Simulation summary

crystal  symmetry  system  method  remark  result
CuAuGa₂O₄  No. 187  Si at the Ga position  HSE06  further charges may be stable  E(+/0) - E_VBM 1.44 eV; E_CBM - E(+/0) 0.05 eV
zinc-blende SiGe  F-43m  As on Si's site next to P on Si's site, an ordered alloy  HSE06  As_Si–P_Si(+1) can rearrange into a lower defect; As_Si–P_Si can rearrange into a lower defect  E(2+/+) - E_VBM 0.90 eV; E_CBM - E(2+/+) 0.19 eV
InGaZnO4  P2/m  Li on Zn's site next to interstitial H, an ordered alloy  HSE06  -  E(+/0) - E_VBM 0.14 eV; E_CBM - E(+/0) 2.84 eV
chalcopyrite ZnSnP2  I-42d  C on P's site  HSE06  -  E(0/-) - E_VBM 0.04 eV; E_CBM - E(0/-) 1.63 eV
CrVO4-type indium vanadate  -  interstitial H  HSE06  -  E(+/0) - E_VBM 2.95 eV; E_CBM - E(+/0) 1.76 eV
wurtzite-stannite Cu2HgGeS4  Pmn21  Li on Hg's site  r2SCAN with HSE06 band edges  -  E(0/-) - E_VBM 0.05 eV; E_CBM - E(0/-) 1.13 eV
Al₆Ge₅  No. 167  B at the Ge position, site 18e at 0.35 0 0.25  HSE06  -  E(0/-) - E_VBM 0.00 eV; E_CBM - E(0/-) 0.83 eV
ZnGaON  No. 29  C at the O position  HSE06  -  E(0/-) - E_VBM 1.72 eV; E_CBM - E(0/-) 0.96 eV; E(-/2-) - E_VBM 2.56 eV; E_CBM - E(-/2-) 0.12 eV